compound & case & theory & remark & s-orbital spin population in the atom's PAW sphere [electrons] & n_p↑ − n_p↓ within the atomic PAW sphere [electrons] & net spin of d character in the atom's projector augmented-wave sphere [electrons] \\
\hline
amorphous InGaZnO4 (cooled at 3 K/ps) & In atom (neighbours O at 2.05, 2.11, 2.17, 2.18 and 2.25 Å; nearest metal Zn at 3.09 Å; 4.02 Å from the defect) at interstitial H (charge 0; as H on metal; nearest metals In at 2.0 Å, Ga at 2.1 Å, Ga at 2.7 Å, Ga at 2.7 Å and In at 2.8 Å) & LAK on r2SCAN geometries & a learned potential made the glass; the structure isn't a minimum in HSE06; this form is never the stable one in HSE06 & -0.001 & 0.000 & 0.000 \\